Compound  Space group  System  Theory  N(E) within ~0.2 eV of EF [states/eV per atom]
ZrTiGe  P-62m  at p = 5 GPa  PBEsol  0.642